Computed values

According to HSE, Mg3Te2I2 (P-3m1) has a calculated least direct gap of 3.23 eV.
In the lab, ZnTiO3 (R-3) shows a band gap of 3.1 eV. According to HSE, ZnTiO3 (Imma) has a calculated least direct gap of 4.06 eV.